DFT results

Calculations on tetragonal AlAg (space group P4/mmm) with revPBE (remark: doubtful: it includes the strain energy of another functional's geometry) yield a mixing enthalpy (reference states: Al and Ag, both in space group Fm-3m) of -4.928 meV/atom.